DFT results

Calculations on cubic Cu(100) on orthorhombic AgCuS(010) with r2SCAN+rVV10 (remark: this method failed a lab check: work of separation) yield a work of separation W$_{sep}$ of 1.94 J m-2.
Calculations on orthorhombic Pd$_{7}$Se$_{4}$(010) on cubic Cu(100) with r2SCAN+rVV10 yield a work of separation W$_{sep}$ of 2.64 J m-2, a smallest cross-interface atomic separation of 2.43 angstrom and a contact potential V$_{c}$ of 0.302 eV.
With r2SCAN+rVV10, we obtain for orthorhombic IrGe(101) on orthorhombic ScSi(010) a work of separation W$_{sep}$ of 2.95 J m-2, a smallest cross-interface atomic separation of 2.31 angstrom and a contact potential V$_{c}$ of 2.35 eV.
With r2SCAN+rVV10, we obtain for cubic TmIn$_{3}$(100) on cubic Nb(110), fit 3 a work of separation W$_{sep}$ of 2.89 J m-2, a smallest cross-interface atomic separation of 2.93 angstrom and a contact potential V$_{c}$ of -0.386 eV.